[DFT (r2SCAN)] LaOsN3 (P21/c): volume = 16.7 Å³ per atom